ωB97X-D3(BJ) gives gaseous OsOCl4⁺ (doublet, cation of: tetrachlorooxoosmium) an interatomic distance d(Os-O) of 1.631 Å, an osmium–chlorine distance (centre to ligand) of 2.211 Å, a smallest angle subtended at osmium by two bonded chlorine atoms of 85 deg, a largest Cl–Os–Cl bond angle of 147 deg and an angle subtended at Os by Cl and O of 107 deg.